Simulation summary

Sc3InGaN5 [Imm2], (010) surface, 6.8 Å film by DFT-PBEsol => electron affinity (EA) 3.24 eV
Hf2CN (100) [#129], 9.7 Å slab by DFT-r2SCAN => E_vac − EF 3.18 eV
BeZn2TeSe2 [Cm] by DFT-PBEsol => ΔEf -0.55 eV per atom
Ti12Hf3In [#44] by PET-OMat-S (machine-learned potential) => Voigt–Reuss–Hill shear modulus 31.17 GPa, Young's modulus E in the Hill approximation 84.51 GPa, largest normal-mode wavenumber at the simulation cell's Brillouin-zone center 231.1 cm-1, mixing energy relative to Ti3In and Ti3Hf in the P63/mmc structure 25.23 meV per atom, Voigt-Reuss-Hill Poisson ratio ν_VRH 0.356, aggregate compressional wave velocity VP 4.515 km s⁻¹
NbSn2PtTe2Se6 [#2] by DFT (LDA) (remark: doubtful: it includes the strain energy of another functional's geometry) => mixing energy relative to NbSn2PtTe8 and NbSn2PtSe8 in the P2/m structure 7.500 meV per atom
Ti5Ta [#189] by PET-OMat-S (machine-learned potential) => ΔEf 0.05 eV per atom
NiPt2AgCu4 [#25] by DFT-PBEsol => aggregate compressional wave velocity VP 4.548 km s⁻¹, transverse acoustic velocity vT in polycrystalline form 2.119 km s⁻¹, θD from the mean sound velocity 302.8 K
MnSn [P6/mmm] by DFT-HSE06 (remark: doubtful: it includes the strain energy of another functional's geometry) => ΔEf 0.15 eV per atom
Pt2Te [#12], Pd replacing Pt (Pd_{Pt}) (8-fold site), site fraction 1/24 by DFT-HSE06 => D(E) averaged from about 0.4 eV below to about 0.4 eV above EF 0.368 states/eV per atom
CaAg2In (110) [#225], 9.8 Å slab by HSEsol => calculated bandgap energy 0.00 eV
Zr4NiBi2 [I4/mcm], (101) surface, 9.2 Å film by r²SCAN+rVV10 (remark: doubtful: it includes the strain energy of another functional's geometry) => surface formation energy 1.62 J/m^2
Cu2O3 [Cmmm], neutral Cu interstitial, 30-atom cell, Cu-rich by DFT-PBEsol (remark: doubtful) => E_f 0.15 eV
RaCd2Sb2 [#164] by DFT-r2SCAN => volume per atom 34.1 Å3/atom
RhSn2 [Fm-3m], Bi substituting for Sn, 1 in 16 by DFT-PBEsol (remark: doubtful) => substitutional energy 0.53 eV
Y2C3N6 [#12] by GW (G0W0 from r²SCAN) => calculated max. energy gap near EF 3.991 eV, calculated HOMO-LUMO gap 3.991 eV
ZrTaO4 [P-1], Ti substituting for Zr, 1 in 6 by HSE03 => largest local magnetic moment (spin contribution) 1.018 μB
Cu2ZnSiSTe3 [#8], Sb replacing Te (Sb_{Te}) (site 1 of 2), site fraction 1/12 by DFT-HSE06 (remark: doubtful: it includes the strain energy of another functional's geometry) => substitutional energy 1.33 eV
Ti4Al3 (0001) [#176], 4.5 Å slab by DFT-PBEsol => D(E) averaged from about 0.2 eV below to about 0.2 eV above EF 1.637 states/eV per atom
ZrCoPt2 [P4/mmm], neutral Co vacancy, 32-atom cell, from the pure elements by DFT-r2SCAN => E_f 0.86 eV
Pt4SSe4Te3 [#1], P replacing Se (P_{Se}) (site 4 of 4), site fraction 1/8 by r²SCAN+rVV10 (remark: doubtful: it includes the strain energy of another functional's geometry) => substitutional energy 0.32 eV
FeRuRh8Ni2 [Cm] by DFT-r2SCAN => D(E) averaged from about 0.4 eV below to about 0.4 eV above EF 1.205 states/eV per atom, DOS spin polarization near EF -0.46 %, largest local magnetic moment (spin contribution) 3.330 μB, mixing energy relative to RuRh4Ni and FeRh4Ni in the Amm2 structure -5.739 meV per atom
Sc3FeGa3Sn2 [#189], neutral Fe on the Ga site (Fe_{Ga}), relative to the pure elements, supercell of 27 atoms by DFT-PBEsol => E_f 0.86 eV
SnSiGe2 [#21], neutral Sn on the Ge site (Sn_{Ge}) (site 1 of 2), 24-atom supercell by RS-DDH => calculated max. energy gap near EF 0.562 eV, calculated HOMO-LUMO gap 0.562 eV
Co4CuAl5 (101) [#123], 11.1 Å slab by DFT-HSE06 => calculated bandgap energy 0.00 eV
Rh2Pt (101) [#139], 10.5 Å slab by PET-OMAD-S (machine-learned potential) => surface formation energy 2.36 J/m^2
CuAl5 [#123] by PBEsol+D3 => D(E) averaged from about 0.2 eV below to about 0.2 eV above EF 0.369 states/eV per atom
Mg2Ti3In [#38] by AM05 (remark: doubtful: it includes the strain energy of another functional's geometry) => mixing energy relative to Ti5In and Mg5In in the Amm2 structure 148 meV per atom
Zr6AuSn [#200], neutral Sn on the Zr site (Sn_{Zr}), relative to the pure elements, supercell of 32 atoms by DFT-PBEsol => E_f 0.35 eV
EuZn2Sn2 [#129] by DFT-r2SCAN => magnetic moment 1.39 μB per atom
Ru3OsP2O10 [#12] by N12 (remark: doubtful: it includes the strain energy of another functional's geometry) => mixing energy relative to Os2PO5 and Ru2PO5 in the I41/amd structure -4.660 meV per atom
AgNiO2 (100) [#12], 10.4 Å slab by r²SCAN+rVV10 => calculated bandgap energy 0.16 eV
Ge2SeTe [P21/m] by DFT (LDA) (remark: doubtful: it includes the strain energy of another functional's geometry) => ΔEf -0.12 eV per atom